intermetallic PdFePt<sub>3</sub>Ni<sub>3</sub> in P-4m2
functional: DFT (PBE)
average volume per atom: 13.5 Å³ per atom

tetragonal Sn<sub>4</sub>Ni<sub>9</sub>Nd in I4/mcm, no. 140
functional: DFT (PBE)
average volume per atom: 15.3 Å³ per atom